Relaxed structures from a DFT study of these cases:
- an O vacancy with added 2 H near the interface of Si4O5N2 on Si(001)
- an O vacancy near the interface of Si4O5N2 on Si(001)

They can include metastable forms and reference structures, such as a clean host or a free molecule. Learned potentials proposed many of the starting structures, and made any amorphous part.

A periodic cell (H8N22O53Si154, charge +1, net moment 1 μB), relaxed in r2SCAN:
237
Lattice="11.5491 0 0 0 11.5491 0 -0.5436 -0.5228 28.8671" pbc="T T T"
O 10.889 7.317 0.196
O 0.389 11.341 0.322
O 3.303 11.318 0.346
Si 10.292 11.418 0.508
Si 9.284 3.831 0.579
O 5.133 6.009 0.595
Si 4.569 7.526 0.647
Si 4.949 11.248 0.623
Si 2.19 3.532 0.661
Si 5.19 3.256 0.833
Si 9.44 7.452 1.024
Si 2.269 7.575 1.023
Si 1.841 11.34 1.129
Si 9.553 1.782 1.831
O 5.56 8.063 1.829
Si 5.465 5.221 2.035
Si 1.792 5.51 2.03
Si 9.537 9.581 1.978
Si 5.493 1.44 2.154
Si 9.378 5.509 2.235
Si 1.832 1.814 2.255
Si 5.533 9.648 2.29
Si 1.813 9.404 2.391
Si 7.585 1.705 3.278
Si 11.348 1.849 3.422
Si 11.403 5.546 3.428
Si 7.386 5.586 3.415
Si 7.608 9.646 3.403
Si 3.647 5.541 3.506
Si 11.331 9.451 3.517
Si 3.699 1.707 3.637
Si 3.685 9.551 3.741
Si 7.497 3.639 4.74
Si 7.499 7.595 4.703
Si 7.583 -0.078 4.833
Si 11.361 7.488 4.812
Si 11.365 11.436 4.793
Si 3.701 3.672 4.922
Si 11.38 3.696 4.867
Si 3.702 7.494 4.875
Si 3.647 11.427 5.06
Si 9.41 7.522 6.129
Si 1.749 3.671 6.238
Si 5.647 3.658 6.217
Si 9.417 3.69 6.163
Si 1.739 7.524 6.184
Si 5.644 7.543 6.181
Si 5.661 11.415 6.228
Si 9.48 11.432 6.197
Si 1.67 11.425 6.258
Si 5.652 5.614 7.548
Si 9.428 5.62 7.533
Si 1.721 9.462 7.535
Si 5.625 9.467 7.549
Si 9.455 9.465 7.504
Si 1.734 1.771 7.615
Si 5.63 1.757 7.595
Si 9.464 1.784 7.568
Si 1.753 5.617 7.575
Si 3.689 1.744 8.923
Si 7.546 1.748 8.933
Si 3.707 5.624 8.91
Si 7.543 5.622 8.936
Si 11.361 5.624 8.917
Si 3.66 9.485 8.867
Si 7.549 9.48 8.898
Si 11.365 9.475 8.896
Si 11.372 1.77 8.954
Si 3.675 7.585 10.246
Si -0.16 -0.172 10.302
Si 3.674 -0.179 10.279
Si 7.539 -0.17 10.304
Si -0.161 3.689 10.283
Si 3.699 3.671 10.256
Si 7.536 3.673 10.256
Si -0.16 7.577 10.261
Si 7.547 7.573 10.262
Si 5.586 -0.17 11.65
Si 9.447 3.635 11.6
Si 1.784 3.651 11.625
Si 5.621 3.68 11.615
Si 1.761 7.554 11.642
Si 9.474 7.6 11.614
Si 5.605 7.656 11.592
Si 1.776 -0.182 11.678
Si 9.468 -0.165 11.667
Si 9.492 5.605 12.819
Si 5.575 5.694 12.825
Si 1.775 5.583 12.944
Si 1.761 1.746 13.043
Si 5.587 1.752 12.997
Si 9.459 1.751 13.035
Si 1.82 9.451 13.068
Si 5.641 9.514 13.094
Si 9.461 9.486 13.058
Si 7.544 5.779 14.047
Si -0.203 5.419 14.22
Si 3.73 5.675 14.27
Si -0.171 1.693 14.425
Si 7.503 1.712 14.37
Si 3.695 1.807 14.411
Si -0.143 9.407 14.381
Si 3.739 9.457 14.504
Si 7.576 9.612 14.511
Si 7.344 3.849 15.266
Si -0.112 7.342 15.49
Si 7.58 7.547 15.611
Si 3.647 3.814 15.699
Si -0.172 -0.254 15.791
Si 3.761 -0.103 15.789
Si -0.244 3.603 15.809
Si 3.788 7.467 15.833
Si 7.641 -0.029 16.048
Si 9.081 3.837 16.733
Si 5.647 4.444 16.788
Si 9.543 7.056 16.81
Si 1.724 6.914 16.857
Si 1.769 0.171 16.984
H 1.736 1.668 16.961
Si 1.741 4.375 17.014
Si 5.817 6.795 16.954
Si 5.596 -0.038 17.297
N 9.295 5.4 17.41
Si 9.699 -0.088 17.474
O 8.319 2.74 17.76
O 1.413 8.018 18.044
O 5.38 10.112 18.185
O 6.065 3.949 18.329
N 5.662 1.345 18.413
O 2.067 3.642 18.45
O 9.521 10.156 18.425
O 10.224 1.071 18.535
O 6.299 6.956 18.519
N 9.864 7.56 18.463
Si 6.918 2.589 18.596
Si 9.702 5.923 18.979
Si 1.854 -0.038 19.317
Si 9.437 8.889 19.437
H 10.908 5.236 19.483
O 3.413 8.687 19.514
Si 4.44 9.945 19.527
N 3.571 -0.097 19.589
Si 1.791 8.443 19.553
Si 4.546 1.329 19.778
N 1.041 1.481 19.893
Si 1.92 3.019 19.947
Si 7.151 7.051 19.904
Si 10.867 1.306 20.029
N 7.834 8.647 20.01
N 1.173 10.026 19.997
O 7.417 2.311 20.098
N 8.485 5.903 20.15
O 1.254 7.153 20.419
N 3.472 2.526 20.549
O 1.198 4.273 20.748
O 7.565 -0.306 20.812
O 10.398 9.026 20.782
O 5.43 9.691 20.78
O 10.622 -0.003 20.936
O 10.147 2.491 20.873
H 6.152 6.846 20.953
Si 7.034 9.732 21.059
Si 7.054 1.185 21.233
Si -0.075 10.198 21.177
N 5.369 1.17 21.331
Si 0.873 5.803 21.313
Si 9.08 5.655 21.746
H 2.895 0.52 22.072
Si 3.872 1.612 22.06
N 10.821 5.886 22.07
O 8.694 4.165 22.241
Si 9.279 2.666 22.259
H 1.88 5.967 22.359
O 8.001 1.668 22.451
O 8.147 6.696 22.576
O 7.315 9.251 22.596
O 0.589 10.353 22.66
Si 7.243 7.802 23.324
O 5.652 7.407 23.381
O 3.945 2.041 23.635
O 10.203 2.413 23.551
H 1.526 5.212 23.803
Si 10.944 6.147 23.792
O 10.747 7.744 24.093
Si 1.023 10.869 24.165
O 2.526 -0.079 24.377
H 7.078 4.358 24.373
O 3.214 8.053 24.359
N 0.792 5.416 24.465
O 9.635 5.508 24.512
O 0.06 0.523 24.638
Si 4.709 7.497 24.696
Si 3.579 1.046 24.911
Si 10.504 1.656 24.94
N 7.83 7.741 24.938
N 0.877 9.458 25.129
N 7.101 4.941 25.199
Si 8.369 6.08 25.349
O 4.916 0.291 25.436
O 4.593 6.012 25.383
Si 10.898 8.746 25.362
O 9.788 9.909 25.467
O 9.216 0.922 25.603
Si 2.195 8.486 25.573
N 5.372 8.616 25.826
O 11.009 2.775 25.985
Si 7.054 8.831 26.043
N 7.27 10.554 26.031
O 3.018 1.966 26.122
Si 1.331 5.558 26.08
Si 5.721 5.136 26.186
O 1.847 7.078 26.307
Si 8.898 11.023 26.25
O 2.476 4.492 26.497
Si 5.935 -0.074 26.659
O 10.887 7.895 26.737
O 2.96 9.403 26.653
N 5.09 3.662 26.815
Si 3.397 3.276 27.033
N 8.848 6.157 26.979
N -0.019 5.245 27.095
Si 4.449 9.107 27.172
O 6.506 1.296 27.318
Si -0.411 3.591 27.363
O 6.269 6.036 27.436
Si 10.435 6.512 27.463
O 7.435 8.386 27.569
O 9.215 11.026 27.85
Si 6.074 2.744 27.939
N 5.098 10.542 27.888
Si 7.598 6.801 27.968
O 0.703 2.804 28.224
O 4.359 7.897 28.227
O 9.858 3.536 28.315
O 7.402 3.459 28.52
H 1.182 7.313 28.55
N 3.183 2.942 28.748

A periodic cell (H8N22O53Si154, charge +2), relaxed in r2SCAN:
237
Lattice="11.5491 0 0 0 11.5491 0 -0.5436 -0.5228 28.8671" pbc="T T T"
O 10.898 7.369 0.123
O 0.398 11.347 0.296
O 3.304 11.321 0.328
Si 10.305 11.42 0.504
Si 9.296 3.843 0.566
O 5.137 6.031 0.579
Si 4.557 7.543 0.648
Si 4.945 11.264 0.641
Si 2.189 3.552 0.667
Si 5.191 3.285 0.839
Si 9.472 7.469 1.014
Si 2.264 7.587 1.035
Si 1.846 11.348 1.124
Si 9.561 1.79 1.81
O 5.567 8.08 1.809
Si 5.474 5.248 2.026
Si 1.795 5.52 2.031
Si 9.553 9.593 1.974
Si 5.489 1.462 2.146
Si 1.836 1.821 2.238
Si 9.402 5.521 2.218
Si 5.541 9.663 2.284
Si 1.818 9.425 2.389
Si 7.589 1.718 3.265
Si 11.353 1.855 3.413
Si 7.402 5.606 3.4
Si 11.412 5.554 3.436
Si 7.617 9.652 3.395
Si 3.658 5.559 3.505
Si 11.341 9.455 3.522
Si 3.698 1.722 3.635
Si 3.696 9.561 3.738
Si 7.505 3.652 4.725
Si 7.506 7.605 4.699
Si 7.588 -0.067 4.822
Si 11.363 7.495 4.815
Si 11.369 11.447 4.787
Si 3.707 3.685 4.914
Si 11.385 3.697 4.862
Si 3.705 7.509 4.872
Si 3.65 11.442 5.05
Si 9.414 7.527 6.132
Si 9.484 -0.11 6.192
Si 1.756 3.677 6.236
Si 5.654 3.668 6.209
Si 9.42 3.696 6.159
Si 1.745 7.529 6.186
Si 5.648 7.55 6.179
Si 5.664 11.422 6.221
Si 1.678 11.43 6.253
Si 5.658 5.621 7.545
Si 9.428 5.624 7.533
Si 1.723 9.47 7.534
Si 5.627 9.475 7.547
Si 9.456 9.473 7.502
Si 1.74 1.775 7.612
Si 5.636 1.762 7.59
Si 9.464 1.789 7.566
Si 1.756 5.623 7.574
Si 3.695 1.746 8.925
Si 7.548 1.751 8.936
Si 3.71 5.626 8.91
Si 7.543 5.623 8.938
Si 11.364 5.625 8.917
Si 3.663 9.489 8.872
Si 7.551 9.484 8.898
Si 11.369 9.479 8.894
Si 11.377 1.772 8.951
Si -0.161 -0.17 10.303
Si 3.676 -0.177 10.29
Si 7.54 -0.169 10.309
Si -0.161 3.689 10.283
Si 3.701 3.674 10.26
Si 7.533 3.674 10.261
Si -0.159 7.581 10.26
Si 3.678 7.586 10.252
Si 7.547 7.576 10.264
Si 1.783 3.649 11.627
Si 9.448 3.628 11.598
Si 5.62 3.681 11.625
Si 1.76 7.552 11.644
Si 9.477 7.602 11.61
Si 5.608 7.654 11.601
Si 1.77 -0.184 11.684
Si 5.592 -0.17 11.662
Si 9.47 -0.167 11.672
Si 9.5 5.603 12.807
Si 5.579 5.693 12.844
Si 5.587 1.754 13.009
Si 9.449 1.751 13.041
Si 1.78 5.58 12.95
Si 1.754 1.747 13.05
Si 1.811 9.445 13.078
Si 5.638 9.508 13.108
Si 9.459 9.481 13.064
Si 7.566 5.763 14.043
Si -0.208 5.418 14.218
Si 3.73 5.674 14.286
Si -0.185 1.682 14.426
Si 7.5 1.713 14.386
Si 3.691 1.791 14.411
Si -0.153 9.403 14.396
Si 3.73 9.459 14.511
Si 7.579 9.614 14.519
Si 7.385 3.855 15.3
Si -0.09 7.324 15.512
Si 7.579 7.533 15.603
Si 3.659 3.793 15.694
Si -0.197 -0.256 15.807
Si 3.74 -0.109 15.805
Si -0.209 3.601 15.81
Si 3.773 7.477 15.851
Si 7.612 -0.031 16.064
Si 9.135 3.73 16.756
Si 5.646 4.426 16.787
Si 9.556 7.131 16.817
Si 5.805 6.779 16.926
Si 1.736 6.868 16.89
Si 1.743 0.169 16.992
H 1.718 1.666 17.007
Si 1.765 4.354 17.002
Si 5.563 -0.05 17.315
Si 9.662 -0.064 17.466
N 9.25 5.362 17.594
O 8.308 2.702 17.799
H 8.253 5.472 17.838
O 1.358 7.838 18.181
O 5.338 10.107 18.228
O 6.09 3.958 18.344
N 5.617 1.344 18.437
O 10.197 1.09 18.543
O 2.04 3.649 18.468
O 6.394 6.891 18.479
N 9.845 7.616 18.48
O 9.48 10.2 18.458
Si 6.887 2.566 18.616
Si 9.897 6.046 19.152
Si 1.809 -0.052 19.319
Si 9.393 8.946 19.458
N 3.518 -0.104 19.622
Si 1.755 8.417 19.626
O 3.366 8.672 19.565
Si 4.392 9.942 19.561
Si 4.49 1.329 19.792
N 0.991 1.481 19.917
Si 1.877 3.004 19.942
Si 7.151 7.061 19.892
Si 10.818 1.305 20.038
N 7.798 8.655 20.018
N 1.122 10.003 20.008
O 7.376 2.306 20.13
N 8.536 5.933 20.181
N 3.418 2.538 20.57
Si 0.309 5.754 20.579
O 1.214 7.133 20.608
O 1.098 4.314 20.716
O 7.501 -0.319 20.783
O 10.357 9.016 20.81
O 5.379 9.663 20.814
O 10.564 -0.009 20.938
O 10.092 2.495 20.902
H 6.15 6.795 20.925
Si 6.981 9.727 21.072
Si 6.985 1.158 21.236
Si -0.114 10.204 21.198
N 5.308 1.164 21.342
Si 8.864 5.58 21.802
H 2.828 0.537 22.085
Si 3.818 1.616 22.084
N 10.736 5.657 22.094
Si 9.191 2.589 22.283
O 8.555 4.09 22.275
H 10.934 4.667 22.306
O 7.942 1.582 22.473
O 8.049 6.677 22.611
O 7.306 9.257 22.598
O 0.575 10.379 22.654
O 5.603 7.446 23.38
Si 7.183 7.834 23.365
O 3.917 2.055 23.645
O 10.151 2.434 23.554
H 1.642 5.705 23.735
Si 10.944 6.251 23.83
O 10.699 7.845 23.901
Si 1.018 10.892 24.164
O 2.516 -0.065 24.383
H 7.06 4.346 24.369
N 0.856 5.577 24.367
O 3.183 8.062 24.358
O 9.648 5.573 24.505
O 0.04 0.545 24.601
Si 4.677 7.517 24.717
Si 3.57 1.058 24.935
Si 10.487 1.664 24.95
N 7.809 7.761 24.948
N 0.854 9.463 25.095
N 7.083 4.959 25.17
Si 10.857 8.783 25.264
O 4.912 0.304 25.43
O 4.578 6.02 25.368
Si 8.339 6.096 25.36
O 9.759 9.942 25.401
O 9.2 0.937 25.604
Si 2.177 8.513 25.582
N 5.348 8.633 25.834
O 11.021 2.792 25.955
N 7.254 10.565 26.032
O 3.003 1.975 26.136
Si 1.349 5.588 26.052
Si 7.027 8.848 26.071
Si 5.705 5.144 26.181
Si 8.881 11.031 26.25
O 1.86 7.1 26.319
O 2.47 4.495 26.435
O 10.845 7.828 26.553
O 2.941 9.452 26.634
Si 5.922 -0.056 26.671
N 5.084 3.672 26.802
Si 3.39 3.293 27.039
N -0.03 5.25 27.005
N 8.825 6.145 26.972
Si 4.421 9.137 27.185
O 6.502 1.316 27.309
Si -0.4 3.599 27.349
O 6.259 6.06 27.411
Si 10.42 6.506 27.409
O 7.432 8.389 27.577
O 9.233 11.002 27.829
Si 6.073 2.763 27.946
N 5.09 10.561 27.889
Si 7.589 6.801 27.985
O 0.722 2.834 28.202
O 4.317 7.912 28.211
O 9.864 3.562 28.285
O 7.415 3.478 28.494
H 1.183 7.311 28.555
N 3.184 2.98 28.744

A periodic cell (H8N22O53Si154, charge +2), relaxed in r2SCAN:
237
Lattice="11.5491 0 0 0 11.5491 0 -0.5436 -0.5228 28.8671" pbc="T T T"
O 10.894 7.371 0.121
O 0.397 11.349 0.293
O 3.303 11.323 0.325
Si 10.303 11.422 0.502
Si 9.295 3.845 0.568
O 5.135 6.033 0.579
Si 4.555 7.545 0.647
Si 4.943 11.265 0.64
Si 2.187 3.554 0.666
Si 5.191 3.287 0.842
Si 9.468 7.472 1.013
Si 2.261 7.589 1.034
Si 1.844 11.351 1.123
Si 9.558 1.792 1.811
O 5.563 8.083 1.809
Si 5.472 5.251 2.028
Si 1.792 5.522 2.031
Si 9.55 9.596 1.973
Si 5.486 1.463 2.147
Si 1.833 1.823 2.238
Si 9.399 5.525 2.218
Si 5.537 9.666 2.285
Si 1.815 9.428 2.389
Si 7.586 1.72 3.267
Si 11.35 1.858 3.414
Si 7.399 5.609 3.401
Si 11.41 5.558 3.437
Si 7.613 9.655 3.396
Si 3.654 5.561 3.505
Si 11.338 9.458 3.523
Si 3.694 1.724 3.635
Si 3.692 9.564 3.739
Si 7.501 3.654 4.726
Si 7.503 7.608 4.7
Si 7.584 -0.065 4.823
Si 11.36 7.499 4.817
Si 11.365 11.449 4.789
Si 3.702 3.687 4.915
Si 11.381 3.699 4.864
Si 3.7 7.512 4.873
Si 3.645 11.445 5.053
Si 9.409 7.53 6.134
Si 9.479 -0.107 6.194
Si 1.752 3.679 6.239
Si 5.649 3.671 6.21
Si 9.415 3.699 6.16
Si 1.741 7.533 6.19
Si 5.645 7.552 6.18
Si 5.66 11.425 6.223
Si 1.673 11.433 6.257
Si 5.653 5.623 7.546
Si 9.423 5.627 7.535
Si 1.718 9.474 7.54
Si 5.623 9.477 7.548
Si 9.45 9.475 7.506
Si 1.735 1.777 7.617
Si 5.631 1.766 7.591
Si 9.458 1.792 7.569
Si 1.751 5.626 7.578
Si 3.692 1.75 8.929
Si 7.541 1.755 8.94
Si 3.707 5.629 8.914
Si 7.538 5.626 8.941
Si 11.358 5.628 8.919
Si 3.661 9.493 8.875
Si 7.545 9.486 8.902
Si 11.362 9.482 8.899
Si 11.37 1.775 8.955
Si -0.169 -0.167 10.307
Si 3.681 -0.173 10.295
Si 7.533 -0.166 10.313
Si -0.169 3.693 10.287
Si 3.697 3.677 10.265
Si 7.526 3.679 10.268
Si -0.167 7.582 10.264
Si 3.673 7.59 10.254
Si 7.54 7.578 10.269
Si 9.44 3.635 11.605
Si 1.775 3.653 11.628
Si 5.614 3.686 11.634
Si 1.753 7.553 11.646
Si 9.468 7.599 11.617
Si 5.601 7.657 11.606
Si 1.771 -0.179 11.678
Si 5.593 -0.164 11.678
Si 9.46 -0.162 11.676
Si 9.485 5.605 12.825
Si 5.562 5.7 12.852
Si 1.754 1.747 13.044
Si 5.594 1.763 13.028
Si 9.445 1.754 13.046
Si 1.764 5.582 12.954
Si 1.812 9.453 13.07
Si 5.641 9.506 13.121
Si 9.451 9.483 13.064
Si 7.543 5.761 14.057
Si -0.218 5.406 14.231
Si 3.708 5.677 14.293
Si -0.181 1.686 14.416
Si 7.509 1.739 14.411
Si 3.684 1.802 14.412
Si -0.153 9.413 14.381
Si 3.723 9.463 14.513
Si 7.585 9.601 14.539
Si 7.376 3.876 15.347
Si -0.109 7.344 15.492
Si 7.555 7.518 15.637
Si 3.639 3.798 15.705
Si -0.2 -0.253 15.797
Si 3.739 -0.101 15.801
Si -0.257 3.577 15.817
Si 3.751 7.484 15.859
Si 7.615 -0.028 16.066
Si 9.115 3.83 16.825
Si 5.621 4.424 16.813
Si 9.538 6.974 16.771
Si 5.769 6.769 16.943
Si 1.708 6.86 16.88
Si 1.74 0.163 16.988
H 1.712 1.66 17.026
Si 1.725 4.336 16.994
Si 5.568 -0.042 17.305
Si 9.663 -0.066 17.462
N 9.483 5.382 17.567
O 8.308 2.762 17.848
O 1.277 7.847 18.191
O 5.344 10.103 18.204
H 11.013 7.9 18.335
N 5.627 1.335 18.442
O 6.03 3.949 18.375
O 10.186 1.082 18.548
O 2.017 3.654 18.473
O 6.277 6.928 18.514
N 10.024 7.643 18.503
O 9.521 10.181 18.462
Si 6.879 2.587 18.633
Si 9.926 5.943 19.107
Si 1.81 -0.061 19.313
O 3.362 8.653 19.51
Si 9.383 8.975 19.506
Si 4.393 9.926 19.526
N 3.521 -0.123 19.613
Si 1.761 8.407 19.638
Si 4.496 1.311 19.789
N 0.995 1.469 19.915
Si 1.882 2.996 19.943
Si 7.136 7.016 19.867
Si 10.822 1.303 20.035
N 7.797 8.621 19.979
N 1.124 9.989 20.02
O 7.362 2.301 20.147
N 8.565 5.95 20.142
N 3.424 2.519 20.565
Si 0.315 5.73 20.584
O 1.224 7.12 20.61
O 1.117 4.298 20.741
O 7.494 -0.343 20.761
O 10.351 9.028 20.84
O 5.374 9.62 20.78
O 10.569 -0.009 20.94
O 10.099 2.493 20.897
H 6.187 6.747 20.944
Si 6.971 9.701 21.041
Si 6.983 1.137 21.233
Si -0.103 10.214 21.215
N 5.305 1.13 21.345
Si 8.875 5.582 21.773
H 2.822 0.527 22.087
Si 3.818 1.6 22.081
N 10.74 5.651 22.095
O 8.551 4.089 22.238
Si 9.186 2.587 22.27
H 10.931 4.661 22.315
O 7.952 1.559 22.463
O 8.056 6.667 22.594
O 7.307 9.231 22.562
O 0.586 10.386 22.664
O 5.601 7.441 23.373
Si 7.184 7.819 23.35
O 3.918 2.049 23.639
O 10.138 2.446 23.551
H 1.642 5.695 23.734
Si 10.944 6.248 23.83
O 10.704 7.843 23.901
Si 1.019 10.9 24.178
O 2.516 -0.061 24.393
H 7.057 4.346 24.366
N 0.856 5.574 24.368
O 3.182 8.063 24.354
O 9.647 5.57 24.502
O 0.036 0.555 24.597
Si 4.676 7.515 24.712
Si 3.573 1.063 24.937
Si 10.48 1.672 24.946
N 7.809 7.759 24.935
N 0.853 9.468 25.101
N 7.082 4.959 25.167
Si 10.857 8.784 25.264
O 4.914 0.308 25.431
O 4.577 6.02 25.364
Si 8.339 6.094 25.356
O 9.759 9.943 25.396
O 9.196 0.939 25.599
Si 2.178 8.515 25.581
N 5.349 8.632 25.827
O 11.013 2.798 25.954
N 7.254 10.566 26.026
O 3.004 1.981 26.134
Si 1.349 5.589 26.052
Si 7.029 8.848 26.059
Si 5.704 5.144 26.179
Si 8.88 11.033 26.247
O 1.858 7.103 26.316
O 2.472 4.5 26.439
O 10.843 7.83 26.553
O 2.945 9.453 26.631
Si 5.924 -0.055 26.671
N 5.085 3.673 26.802
Si 3.391 3.297 27.041
N -0.031 5.252 27.004
N 8.824 6.146 26.968
Si 4.425 9.136 27.182
O 6.503 1.316 27.31
Si -0.401 3.602 27.349
O 6.259 6.063 27.406
Si 10.418 6.507 27.408
O 7.436 8.39 27.565
O 9.232 11.003 27.826
Si 6.073 2.763 27.948
N 5.092 10.56 27.887
Si 7.588 6.804 27.981
O 0.724 2.836 28.197
O 4.32 7.91 28.207
O 9.866 3.565 28.289
O 7.416 3.479 28.492
H 1.179 7.31 28.554
N 3.184 2.983 28.745

A periodic cell (H8N22O53Si154, charge +2), relaxed in r2SCAN:
237
Lattice="11.5491 0 0 0 11.5491 0 -0.5436 -0.5228 28.8671" pbc="T T T"
O 10.906 7.289 0.162
O 3.307 11.329 0.32
O 0.398 11.353 0.293
Si 10.305 11.423 0.503
Si 9.297 3.85 0.573
O 5.17 6.031 0.585
Si 4.947 11.263 0.633
Si 2.191 3.562 0.653
Si 4.581 7.538 0.651
Si 5.194 3.292 0.831
Si 9.464 7.448 1.006
Si 2.28 7.587 1.011
Si 1.848 11.353 1.116
Si 9.562 1.793 1.811
O 5.561 8.079 1.836
Si 5.478 5.244 2.036
Si 1.792 5.528 2.02
Si 9.551 9.583 1.959
Si 5.488 1.465 2.137
Si 1.837 1.828 2.228
Si 9.379 5.518 2.234
Si 5.537 9.668 2.288
Si 1.82 9.423 2.372
Si 7.586 1.722 3.263
Si 11.355 1.861 3.41
Si 7.391 5.605 3.422
Si 11.407 5.562 3.43
Si 7.618 9.655 3.391
Si 3.651 5.562 3.501
Si 11.342 9.453 3.51
Si 3.696 1.727 3.628
Si 3.689 9.566 3.736
Si 7.499 3.648 4.735
Si 7.501 7.611 4.704
Si 7.585 -0.064 4.819
Si 11.36 7.5 4.814
Si 11.367 11.447 4.78
Si 3.702 3.688 4.912
Si 11.383 3.703 4.86
Si 3.7 7.513 4.87
Si 3.643 11.448 5.048
Si 9.41 7.532 6.134
Si 9.482 -0.107 6.19
Si 1.752 3.68 6.237
Si 5.645 3.669 6.214
Si 9.418 3.698 6.161
Si 1.741 7.534 6.188
Si 5.642 7.554 6.181
Si 5.658 11.425 6.219
Si 1.672 11.434 6.254
Si 5.651 5.624 7.547
Si 9.423 5.627 7.535
Si 1.718 9.475 7.538
Si 5.621 9.479 7.549
Si 9.45 9.477 7.505
Si 1.733 1.778 7.617
Si 5.627 1.764 7.594
Si 9.459 1.791 7.569
Si 1.751 5.626 7.577
Si 3.688 1.749 8.933
Si 7.54 1.755 8.94
Si 3.705 5.629 8.916
Si 7.537 5.626 8.941
Si 11.358 5.628 8.919
Si 3.659 9.494 8.877
Si 7.544 9.487 8.903
Si 11.362 9.483 8.899
Si 11.369 1.776 8.956
Si -0.17 -0.166 10.309
Si 3.678 -0.174 10.3
Si 7.531 -0.165 10.315
Si -0.171 3.694 10.288
Si 3.694 3.679 10.27
Si 7.525 3.68 10.269
Si -0.167 7.583 10.264
Si 3.671 7.59 10.256
Si 7.538 7.579 10.269
Si 9.439 3.635 11.607
Si 1.77 3.654 11.634
Si 5.613 3.687 11.638
Si 1.751 7.553 11.648
Si 9.468 7.601 11.616
Si 5.599 7.657 11.607
Si 1.768 -0.18 11.683
Si 5.592 -0.163 11.682
Si 9.459 -0.161 11.679
Si 9.486 5.607 12.826
Si 5.558 5.702 12.857
Si 1.753 1.748 13.05
Si 5.591 1.764 13.033
Si 9.446 1.756 13.05
Si 1.759 5.584 12.962
Si 1.804 9.45 13.074
Si 5.638 9.505 13.123
Si 9.45 9.483 13.066
Si 7.544 5.765 14.057
Si -0.224 5.41 14.242
Si 3.704 5.675 14.301
Si -0.181 1.681 14.422
Si 7.509 1.737 14.413
Si 3.682 1.807 14.421
Si -0.159 9.41 14.39
Si 3.717 9.466 14.512
Si 7.585 9.601 14.54
Si 7.38 3.879 15.343
Si -0.128 7.345 15.514
Si 7.55 7.52 15.643
Si 3.636 3.801 15.724
Si -0.2 -0.258 15.807
Si 3.728 -0.101 15.802
Si -0.244 3.575 15.819
Si 3.73 7.489 15.856
Si 7.617 -0.032 16.07
Si 9.128 3.816 16.81
Si 5.628 4.436 16.811
Si 9.52 6.965 16.801
Si 5.749 6.784 16.928
Si 1.693 6.873 16.899
Si 1.736 0.161 17.004
H 1.708 1.659 17.037
Si 1.724 4.346 17.021
Si 5.562 -0.045 17.295
Si 9.664 -0.085 17.473
N 9.474 5.362 17.588
O 8.314 2.745 17.831
O 1.264 7.883 18.19
O 5.346 10.104 18.2
N 5.618 1.341 18.428
O 6.07 3.968 18.376
H 11.01 7.869 18.394
O 2.002 3.666 18.498
O 6.253 6.963 18.507
O 9.513 10.147 18.461
O 10.188 1.058 18.559
Si 6.876 2.57 18.603
N 10.018 7.609 18.566
Si 10.007 5.898 19.112
Si 1.812 -0.06 19.332
O 3.365 8.656 19.507
Si 9.397 8.972 19.541
Si 4.392 9.928 19.521
N 3.527 -0.118 19.614
Si 1.762 8.395 19.657
Si 4.497 1.318 19.791
N 1.002 1.473 19.925
H 8.068 4.911 19.881
Si 7.062 7.067 19.879
Si 10.83 1.307 20.043
Si 1.877 3.015 19.976
N 7.814 8.603 20.032
N 1.134 9.99 20.045
O 7.362 2.33 20.124
N 8.487 5.817 20.125
N 3.432 2.524 20.57
O 1.249 7.097 20.589
O 7.507 -0.32 20.738
Si 0.293 5.723 20.715
O 1.128 4.294 20.794
O 5.388 9.623 20.765
O 10.1 2.508 20.873
H 6.113 6.73 20.931
O 10.352 9.054 20.87
O 10.58 0.004 20.96
Si 6.976 9.735 21.059
Si 7.004 1.166 21.225
Si -0.09 10.229 21.241
N 5.325 1.144 21.338
Si 8.995 5.635 21.905
N 10.706 5.9 22.026
H 2.855 0.525 22.092
Si 3.838 1.61 22.084
O 8.552 4.122 22.2
Si 9.22 2.635 22.264
O 7.979 1.6 22.439
O 8.017 6.762 22.47
O 7.293 9.3 22.586
O 0.588 10.402 22.692
Si 7.181 7.86 23.334
O 5.604 7.468 23.353
O 3.938 2.062 23.641
O 10.149 2.463 23.554
Si 10.969 6.196 23.736
H 1.096 4.604 23.816
O 10.82 7.766 24.096
Si 1.023 10.928 24.202
N 0.839 5.452 24.306
O 9.556 5.579 24.314
O 3.212 8.128 24.334
O 2.529 -0.045 24.388
H 7.073 4.339 24.362
O 0.058 0.598 24.614
Si 4.685 7.539 24.697
Si 3.592 1.067 24.934
N 7.82 7.771 24.905
Si 10.478 1.695 24.951
N 7.084 4.977 25.144
N 0.874 9.523 25.15
Si 8.355 6.105 25.307
O 4.928 0.303 25.422
O 4.586 6.049 25.363
Si 10.907 8.791 25.374
O 9.779 9.938 25.422
O 9.204 0.942 25.596
Si 2.192 8.531 25.553
N 5.372 8.64 25.822
O 10.988 2.833 25.959
Si 1.345 5.561 25.972
Si 7.051 8.857 26.043
N 7.268 10.574 26.021
O 3.024 1.978 26.136
Si 5.714 5.161 26.162
O 1.787 7.095 26.183
Si 8.894 11.037 26.25
O 2.477 4.489 26.388
Si 5.933 -0.057 26.667
O 10.879 7.944 26.74
O 2.956 9.393 26.668
N 5.094 3.69 26.792
N 8.882 6.171 26.909
Si 3.4 3.308 27.026
N -0.001 5.272 27.003
Si 4.453 9.119 27.186
O 6.498 1.321 27.304
Si -0.399 3.633 27.355
O 6.299 6.061 27.388
Si 10.462 6.529 27.43
O 7.473 8.392 27.542
O 9.229 11.028 27.834
Si 6.079 2.773 27.937
Si 7.635 6.803 27.939
N 5.102 10.556 27.884
O 0.727 2.842 28.184
O 4.383 7.893 28.216
O 9.886 3.61 28.321
O 7.432 3.475 28.476
H 1.216 7.303 28.521
N 3.189 3.002 28.733
